First-principles data

Within r²SCAN, the BaPtAuSn₂ (001) surface (P4/nmm) (terminated by Ba over Sn and, on the other side, terminated by Pt over 2 Sn) is found to have a mean E_surf of 0.99 J/m^2 and an average of the principal surface stresses (mean of both faces, tension positive) of -0.4 N/m. A substitutional Mg impurity at the Cu site (Mg_{Cu}) in 3R β-CuSCN (R3m) was studied in r2SCAN with HSE06 band edges (remark: further charges may be stable), where its (−1/+1) thermodynamic transition level above the valence band edge equals 1.32 eV and its (−1/+1) thermodynamic transition level below the conduction band edge equals 2.10 eV. the Ti₃Rh₂Pt (131) surface (Cmmm) (terminated by Ti₃Rh₂Pt over Ti₃Rh₂Pt) was studied in r²SCAN, where its magnetic moment within the atomic spheres of the uppermost Ti atoms equals 0.29 Bohr magnetons. The (01-12) surface of Co2Ir3 (R-3m) (ending in half a plane of Ir over Co, Ir and Ir) was studied in r²SCAN, where its outward relaxation of surface Ir atoms relative to the slab center equals -0.15 angstrom. N on Se's site in Sr4Se3S (P4/mmm) (site 2g at 0 0 0.25) was studied in r2SCAN+rVV10 with HSE06 band edges, where its no-phonon line energy for electron trapping by the defect in charge state 0 equals 1.64 eV, its relaxation energy for electron capture in charge state 0 equals 0.66 eV, its avg. phonon energy (e⁻ capture at q = 0) equals 19 meV, its S (Huang–Rhys, lower bound) for e⁻ capture at q = 0 equals 35.6, its configuration-coordinate crossing-point barrier for electron capture by the 0 charge state equals 0.36 eV and its emission maximum assuming radiative electron capture by a center of charge 0 equals 0.98 eV. The Mg–Sr complex (Mg_{Hf}–Sr_{Hf}) in polar orthorhombic HfO₂ (Pca2₁) was studied in HSE06, where its net spin moment at charge -4 equals 0 Bohr magnetons. The (110) surface of AlVSbO6 (P42nm) (ending in 3 O over Al2V2Sb2O6, from the bulk band edges) was studied in r2SCAN+U, where its conduction band minimum below the vacuum level equals 5.53 eV. Within r²SCAN, the NaNdS₂ (101̄1) surface (R3̄m) (terminated by a half-occupied layer of Na over S, from the bulk band edges) (remark: 4f levels left out) is found to have a conduction band minimum below the vacuum level of 2.86 eV.